* Ge on Sn's site beside a vacancy of S in free-standing monolayer 1T-SnS2: r²SCAN+rVV10 (remark: not checked against measurements) binding energy (positive if they attract) (between neutral defects) 0.38 eV
* amorphous SiO$_{2}$ with 4.1×10¹⁴ OH/cm², (cyclopentadienyl)tris(dimethylamido)hafnium adsorbed on a full inhibitor layer of 1,3-dimethylimidazol-2-ylidene (bound by IMe + H* → C5H9N2*; 0.7 per nm²), 1.45 nm² cell, gas at 10 Pa: transition-state theory on r²SCAN+rVV10 (remark: not checked against measurements; one patch of a glass that a learned potential made; the slab has a lower form; with estimated vibrations) log10 of the equilibrium fractional coverage by the intact molecule, ignoring reactions (250 °C) -9.7